Simulation summary

Crystal & Space group & System & Method & Remark & Result \\
\hline
additional lithium atom in the amorphous Ru50Ti50 matrix & - & relaxed from the largest voids, mean over sites & DFT-r2SCAN & not checked against measurements; a learned potential made the glass & solution energy relative to bulk Li 0.65 eV \\
clean m-HfO2(001) & - & Si atom (bonded to 4 C) of intact adsorbed SiMe4, coverage 0.95 per nm² & r²SCAN ΔSCF on r²SCAN+rVV10 geometries & not checked against measurements; the surface is metastable, as it has a lower form & core-level Si 2p3/2 binding-energy shift (relative to Si bonded to 4 C in gaseous SiMe4) 0.03 eV; initial-state part of the Si 2p3/2 shift (relative to Si bonded to 4 C in gaseous SiMe4) 1.04 eV; final-state (screening) part of the Si 2p3/2 shift (relative to Si bonded to 4 C in gaseous SiMe4) -1.01 eV \\
gaseous CuF(NH2) & - & name: amidofluorocopper & G0W0@ωB97X-D3(BJ)//ωB97X-D3(BJ) & not checked against measurements & EB of occupied level 1 (numbered from the HOMO, degenerate levels grouped) 10.7 eV; EB of occupied level 2 (numbered from the HOMO, degenerate levels grouped) 10.8 eV; EB of occupied level 3 (numbered from the HOMO, degenerate levels grouped) 11.1 eV; EB of occupied level 4 (numbered from the HOMO, degenerate levels grouped) 11.1 eV; EB of occupied level 5 (numbered from the HOMO, degenerate levels grouped) 11.3 eV; EB of occupied level 6 (numbered from the HOMO, degenerate levels grouped) 11.6 eV \\
CH3CH2OH* → CH3CHOH* + H* on Mo(110) precovered with 2.9 (CH3)3CN/nm² & - & 1.75 nm² cell & harmonic transition-state theory on RPBE//rev-vdW-DF2 & the reactant is unbound in this method, so this means little & log10(k1/s⁻¹), forward step, T = 200 °C 2.2; log10(k1/s⁻¹), forward step, T = 300 °C 3.9; log10(k1/s⁻¹), forward step, T = 400 °C 5.2 \\
amorphous Ga-Zn oxide (Ga:Zn = 5:1) & - & O atom (bonded to 3 Ga; 2.80 Å from the defect) at interstitial H (charge -1; as a hydroxyl; nearest metals Ga at 2.4 Å, Ga at 2.5 Å, Ga at 2.5 Å, Ga at 2.7 Å and Ga at 2.9 Å) & DFT-r2SCAN & not checked against measurements; a learned potential made the glass; metals trap two of the electrons; includes a lasting rearrangement of the glass; without the cell's charged background, about 0.2 eV higher per unit of positive charge; with the core hole its sign may differ & O 1s XPS binding energy shift (initial-state approximation) referenced to the mean of all O sites in the defect-free film -0.46 eV; initial-state O 1s core-level binding energy shift relative to the same atom in the defect-free structure -0.73 eV \\
4H-silicon carbide & - & Cr_C, 4H polytype, quasi-cubic (k) C site, neutral, 2 unpaired electrons, Cr relaxed off the site, like an interstitial beside a vacancy, 1e20 defects/cm³, averaged over directions & r²SCAN + T-matrix and Boltzmann transport & this method missed its lab check; leaves out scattering by the defect's spin or reorientation & decrease in the lattice contribution to the thermal conductivity at 300 K 62 %; 1/κ_defective − 1/κ_pristine at 300 K 3.9 m K/kW \\
OH⁻-mediated scission of the Si–Sb bond in SiF3–SbH2 in water (Si:Sb cluster model) & - & 3 further explicit waters, etchant at 1 mol/L, associative path & ωB97M-V/SMD//B3LYP-D4 & this method missed its lab check & gas-phase electronic contribution to the activation free energy at 25 °C 21.2 kJ/mol; continuum solvation contribution to ΔG‡ at 25 °C 36.8 kJ/mol; zero-point vibrational energy (ZPVE) contribution to the Gibbs energy of activation at 25 °C -17.1 kJ/mol; finite-temperature enthalpy correction to the Gibbs free energy barrier (without ZPVE) at 25 °C -0.7 kJ/mol; entropic contribution (−TΔS‡) to the Gibbs free energy of activation at 25 °C -1.3 kJ/mol \\
monoclinic gallium oxide & - & Si_Ga-Fe_Ga complex, charge +1, spin 5/2, on the Ga site with 4 O at a mean 1.84 Å and the Ga site with 6 O at a mean 2.00 Å, about Cs symmetry, nucleus: O with 2 Ga at 1.84 Å and 1 Fe at 1.96 Å, 1.96 Å from the atom with the most spin & DFT-HSE06 & - & isotropic hyperfine parameter a for ¹⁷O -16.3 MHz; ¹⁷O anisotropic HFCC A_aniso (A∥ = A_iso + 2A_aniso) -2.02 MHz; ¹⁷O NQCC 5.85 MHz; η_EFG 0.16; site spin magnetisation (Voronoi-cell integration) 0.115 electrons; s-projected spin magnetization within the atom's PAW sphere 0.010 electrons \\
α-cristobalite SiO2(101) surface with 4.9 single silanol groups per nm² & - & band of the bend of OH bonded to Hf and Si (one mode per cell) at the reacting site before the step O-HfCl3* + H → O-HfCl2* + HCl (earlier: HfCl4 binds at O-H and loses Cl as HCl), 1.6 nm² cell & DFT-PBEsol & not checked against measurements; rough, from few k-points & in-plane IR intensity per cell (x + y) 120 km/mol \\
a free-standing (-111) film of 6 cation layers cut from monoclinic (P21/c) HfO2 & - & with 2 H2O taken up on each face, doped with 1 Si for Hf per 44 Å² cell, dopants in the second cation layer & r²SCAN+rVV10 & not checked against measurements; sensitive to the arrangement of H; the k-mesh can miss a band edge & ionisation potential of the dopant-side surface 5.86 eV; ionization energy at the surface far from the dopants 6.55 eV; electron affinity Eea of the film face nearer the dopant atoms 1.35 eV; electron affinity (EA) at the face farther from the dopants 2.04 eV; calculated bandgap (counting any surface states) 4.5 eV \\
reaction Ru(C2H5)Cp(CO)2* → Ru(C2H5)(CO)2* + (Cp)* on Ru(10-15) precovered with 8.9 NH per nm² & - & 1.69 nm² cell & harmonic transition-state theory on rev-vdW-DF2 & this method missed its lab check on clean surfaces' barriers; the barrier may be too high, as the path starts above the reactants' lowest state; only an estimate, as no saddle converged; may be too fast, as any rise to the separated fragments isn't counted & log10(k1/s⁻¹), forward step, T = 200 °C -11.7; log10(k1/s⁻¹), forward step, T = 300 °C -6.9; log10(k1/s⁻¹), forward step, T = 400 °C -3.5; log10(sr) at 300 °C, with sr the reactive sticking coefficient without blocking by the layer -12.8 \\
an O vacancy with added Cl near the interface of HfO2/SiO2 on Si(001) & - & 0.1 Å into the amorphous SiO2 from interface 1, the upper (001) face of Si against SiO2 & HISS & one site in one model; the passivant doesn't stay bonded at the defect; its rebonding leaves an atom further out short of a bond; not checked against measurements & binding energy of Cl relative to a free Cl atom (positive if bound), charge state 0 before and after binding 1.77 eV \\
free-standing (111) slab of polar orthorhombic (Pca21) ZrO2 with 6 cation layers & - & polar axis c, 1×2 cell, with 2 × (OH⁻ added on the positive face and H⁺ added on the negative face), doped with 2 La for Zr and 1 O vacancy per 92 Å² cell, dopants in the outermost cation layer at the polarization's negative face & r²SCAN on r²SCAN+rVV10 geometries & the same calculation in r2SCAN+rVV10 missed its lab check; includes a lasting rearrangement of the host & relative energy of La at this site vs. the film center (negative if more stable here) -1.574 eV per La \\
the aqueous cleavage of the Si-O bond of SiF3-OSi(OH)3 (a cluster model of SiO2) by F⁻ & - & 6 further explicit waters, etchant at 1 mol/L, associative path & r²SCAN-D4/SMD//B3LYP-D4 & this method missed its lab check; in ωB97M-V/SMD it lies below a neighboring minimum, so is no barrier from that side & G(TS3, H transfer) − G(isolated reactants) at 25 °C -40.1 kJ/mol; relative Gibbs energy of TS4 (hydrogen transfer, 25 °C, separated reactants taken as zero) -35.8 kJ/mol \\
bare h-La2O3(0001) & - & B atom (in B2H6; bonded to 4 H, and to La of the surface) of reacted B2H6 (rearranged), coverage 0.83 per nm² & HSE06 ΔSCF on r²SCAN+rVV10 geometries & its lab check passed, but had no case like this; other products may be lower; a little less sure, as it converged slowly & B 1s binding energy (referenced to the vacuum level of the adsorbate-free surface, calibrated to one measured line) 192.78 eV \\
AlH3(N(CH3)3) adsorbed on Al/Ni-terminated NiAl(110) precovered with 3.2 PF3 per nm² & - & 0.94 nm² cell & r²SCAN+rVV10//rev-vdW-DF2 & the same calculation in rev-vdW-DF2 missed its lab check on clean surfaces & adsorption energy E_ads (negative = bound) -2.46 eV; adsorption energy relative to that on the clean surface (positive = destabilized) -0.12 eV \\
Si(100)-2×1 fully covered by Br-Si-Si-Br dimers & - & one impact of a neutral 25 eV F atom, incident along the normal, on a line that passes 0.93 Å from Br 2.1 Å above the top and 0.70 Å from Si at the top, slab at 0 K, depths below the host's highest atom, negative above it & r²SCAN molecular dynamics & one trajectory, not a mean & instantaneous slab kinetic energy (t = 561.2 fs) 6.30 eV \\
non-crystalline In-Zn oxide of metal composition In:Zn = 2:1 & - & In atom (bonded to 6 O; 2.75 Å from the defect) (the higher in coupling of 2 such) at interstitial H (charge -1; as a hydroxyl; nearest metals In at 2.4 Å, In at 2.7 Å, In at 2.7 Å, In at 2.8 Å and Zn at 2.8 Å) & DFT-r2SCAN & such values missed their lab check, which had only other elements; a learned potential made the glass; the structure isn't a minimum in HSE06; it may ionize in a larger cell; metals trap two of the electrons, and in HSE06 such forms are almost never as stable as charge +1 & ¹¹⁵In C_Q -166 MHz; quadrupolar asymmetry 0.45 \\
monoclinic-phase (P21/c) HfO2 (001) capacitor with shorted Ta-terminated TaN(111) top and bottom electrodes & - & 8 cation planes thick, clamped to the polar phase's lattice, twofold axis a along the polar phase's long axis, rock-salt TaN strained to fit the film, abrupt single-domain model & spin-polarized r²SCAN+rVV10 on geometries relaxed without spin & not checked against measurements; an electrode reconstructed in the reference capacitor & E(capacitor) − E(same capacitor, polar film) 3 meV per formula unit \\
the aqueous cleavage of the Si-F bond of Si(SiH3)3-F (a cluster model of silicon after a halogen's etch) by water & - & 2 further explicit waters, in pure water, associative path & ωB97M-V/SMD//B3LYP-D4 & this method missed its lab check; the change with temperature is unreliable & Gibbs free energy of activation ΔG‡ at 80 °C for the greatest climb from the reactants or any previously reached minimum 92.2 kJ/mol; decadic logarithm of the Eyring–Polanyi rate per bond in s⁻¹ at 80 °C in neat water -0.8; Gibbs free energy of activation ΔG‡ at 160 °C for the greatest climb from the reactants or any previously reached minimum 107.5 kJ/mol; decadic logarithm of the Eyring–Polanyi rate per bond in s⁻¹ at 160 °C in neat water 0.0 \\
bare Ta(110) & - & band of the symmetric Ta-C stretch of CH bonded to two C and two Ta (the lower in wavenumber of 2 such; 2 modes per cell) at the reacting site after the step RuCp2 → Ru(C5H5)* + C5H5*, 1.2 nm² cell & DFT-PBEsol & not checked against measurements; the product may have lower forms & IIR per cell (E ⊥ surface) 0.0 km/mol \\
cubic OsAl intermetallic & Pm-3m, cubic & self-supporting film (orientation (100), thickness 1.95 nm), 13 atomic layers, both faces Al-terminated & DFT-r2SCAN & this method missed its lab check on elements' work functions & workfunction ϕ 3.07 eV \\
the gas-phase reaction CH2CCHNCH2 → CH2CCH + CH2N & - & - & RPBE//PBE0-D3(BJ) & not checked against measurements & heat of reaction, ΔH, at 298 K 244.2 kJ/mol \\
silicon-germanium bond oxidation reaction between HO2⁻(aq) and Si(OSiH3)2(GeH3)-GeH3 (cluster representation of SiGe with its native oxide on top) & - & 3 further explicit waters, etchant at 1 mol/L, multistep oxidation & ωB97M-V/C-PCM//B3LYP-D4 & this method missed its lab check; rough, as its top isn't a saddle; ωB97M-V's barriers for Ge and SiGe are far above those from measured etch rates & per-bond log10 TST rate (rate in s⁻¹) for 1 M etchant at T = 25 °C 5.9 \\